First-principles data

Q: What does r2SCAN+rVV10 give for R-3m HgIn(01-12) on Fm-3m Cu(110)?
A: The work of separation is 2.24 J/m², the shortest distance across is 2.63 Å and the contact potential is -0.55 eV.

Q: What does r2SCAN+rVV10 with HSE06 band edges give for F4̄3m GaN (111)A contacted by P6₃/mmc Mg (0001) (remark: this method failed a lab check: a barrier's change between two metals on one substrate)?
A: The electron barrier is 0.85 eV and the hole barrier is 2.16 eV.
Experimentally, Mg on GaN has a Schottky barrier for electrons of 0.77 eV (n-type, ion sputtered and annealed, XPS) and a Schottky barrier for holes of 1.92 eV (ion sputtered and annealed surface, XPS).

Q: What does r2SCAN+rVV10 give for W (110)/WSi₂N₄ monolayer?
A: The unrelaxed work of separation is 0.429 J/m², the spacing is 3.424 Å, the work function of the contact is 4.896 eV and the change of vacuum level on adding the sheet is -0.971 eV.

Q: What does r2SCAN with HSE06 band edges give for Ga₂AsP (001) contacted by CoSi (remark: this method failed a lab check: a barrier's change between two contacts on one III–V crystal; this method failed a lab check: a barrier's change between two nitrides or other such compounds on Si or Ge)?
A: The electron barrier is 1.08 eV and the hole barrier is 0.72 eV.

Task: estimate the DFT-r2SCAN result for CoZn13 on SiGe(001).
Answer: interface energy 0.88 J/m²

Task: estimate the r2SCAN+rVV10 with HSE06 band edges result for C2/m Al₂O₃ (100) contacted by Pm3̄m TiRe (110) (remark: this method failed a lab check: a barrier's change between two metals on one substrate).
Answer: electron barrier 2.07 eV and hole barrier 4.57 eV

Q: What does r2SCAN+rVV10 give for a Ba (110)/ScB₂ (101̄1) stack?
A: The work of separation is 1.59 J/m², the work of adhesion (at most twice the metal's surface energy) is 0.80 J/m², the contact angle is 0 degrees and the spacing is 2.60 Å.

Task: estimate the r2SCAN+rVV10 result for Fm3̄m LaBi (100) on top of P2/c MgWO₄ (010) (remark: this method failed a lab check: work of separation).
Answer: work of separation 0.98 J/m²

Task: estimate the r2SCAN+rVV10 result for P3̄m1 MgBe₂N₂ (0001) on top of R3̄m B₆P (0001).
Answer: work of separation 0.42 J/m², shortest distance across 1.58 Å and interface dipole -5.46 eV

Q: What does r2SCAN with HSE06 band edges give for AlN (0001) contacted by V₂C (remark: this method failed its lab check)?
A: The electron barrier is 2.67 eV and the hole barrier is 2.94 eV.

Task: estimate the r2SCAN with HSE06 band edges result for SiGe (001) contacted by HfGe.
Answer: electron barrier 0.61 eV and hole barrier 0.43 eV

Q: What does r2SCAN+rVV10 give for an Au (001)/Sr-ended SrHfO₃ (101) stack (remark: this method failed a lab check: a work of adhesion's change between two substrates)?
A: The work of separation is 0.92 J/m², the work of adhesion (at most twice the metal's surface energy) is 0.92 J/m² and the contact angle is 110 degrees.

Task: estimate the r2SCAN+rVV10 result for P6₃/mmc Zn (0001) on top of P6₃/m Si₃N₄ (0001).
Answer: shortest distance across 2.11 Å and interface dipole -0.41 eV

Q: What does r2SCAN+rVV10 with HSE06 band edges give for P1̄ HfZrO₄ (110) [baddeleyite (110)] contacted by Fm3̄m YSb (100) (remark: this method failed a lab check: a barrier's change between two metals on one substrate)?
A: The electron barrier is 1.13 eV and the hole barrier is 4.24 eV.

Task: estimate the r2SCAN+rVV10 with HSE06 band edges result for Fm-3m LiI(110) on I-42d CuAlTe2(110).
Answer: valence offset (film less substrate) -1.82 eV and conduction offset (film less substrate) 1.03 eV

Task: estimate the r2SCAN with hybrid band edges result for the amorphous Al₀.₆Sr₀.₄O₁.₃–InAs interface (remark: a learned potential made the glass; this method failed its lab check).
Answer: electron barrier 3.319 eV and hole barrier 2.602 eV